First-principles data

| crystal | symmetry | system | theory | result |
|---|---|---|---|---|
| ScTaC | R-3m | - | DFT-r2SCAN | crystal density 8.63 g cm⁻³; E_hull (compound itself excluded from the hull) -15 meV/atom; density of states at the Fermi energy 0.37 per eV per atom |
| tetragonal CoRu6Si | P4/mmm, #123 | - | DFT-r2SCAN | crystal density 11.01 g cm⁻³; E_hull (compound itself excluded from the hull) 225 meV/atom; cohesion energy 5.84 eV per atom; density of states at the Fermi energy 0.98 per eV per atom |
| orthorhombic Ba3CaGe3 | Cmcm, #63 | - | DFT-r2SCAN | crystal density 4.73 g cm⁻³; cohesion energy 3.47 eV per atom; density of states at the Fermi energy 0.143 per eV per atom |
| Sc6Ru5Ag | P-3m1 | - | DFT-r2SCAN | crystal density 7.30 g cm⁻³; E_hull (compound itself excluded from the hull) 12 meV/atom; cohesion energy 5.43 eV per atom; density of states at the Fermi energy 0.50 per eV per atom |
| monoclinic In2BiSe | P21/c, #14 | - | r2SCAN+rVV10 | crystal density 6.66 g cm⁻³; E_hull (compound itself excluded from the hull) 142 meV/atom; cohesion energy 2.84 eV per atom |
| Nb2WSi2 | P4/mbm | - | DFT-r2SCAN | crystal density 9.26 g cm⁻³; E_hull (compound itself excluded from the hull) 27 meV/atom; cohesion energy 6.56 eV per atom; density of states at the Fermi energy 0.51 per eV per atom |
| rhombohedral ThZr2Co9 | R-3m, #166 | - | DFT-r2SCAN | crystal density 9.35 g cm⁻³; E_hull (compound itself excluded from the hull) 46 meV/atom; cohesion energy 5.13 eV per atom; density of states at the Fermi energy 1.03 per eV per atom |
| rhombohedral AlGeSe3 | R-3, #148 | - | r2SCAN+D4 | crystal density 4.80 g cm⁻³; E_hull (compound itself excluded from the hull) 6 meV/atom |
| rhombohedral Zr2PtAl3 | R-3m, #166 | - | DFT-r2SCAN | crystal density 7.37 g cm⁻³; E_hull (compound itself excluded from the hull) -17 meV/atom; cohesion energy 5.53 eV per atom; density of states at the Fermi energy 0.30 per eV per atom |
| Au3PTe2S2 | Pmn21 | no spin | DFT-r2SCAN | crystal density 7.33 g cm⁻³; cohesion energy 2.98 eV per atom |
| HgTl5Te2 | Pbam | - | DFT-r2SCAN | crystal density 9.59 g cm⁻³; E_hull (compound itself excluded from the hull) 38 meV/atom; cohesion energy 2.17 eV per atom; density of states at the Fermi energy 0.25 per eV per atom |
| tetragonal CuInSiS4 | I-4, #82 | - | DFT-r2SCAN | crystal density 3.64 g cm⁻³; E_hull (compound itself excluded from the hull) -7 meV/atom; cohesion energy 3.95 eV per atom |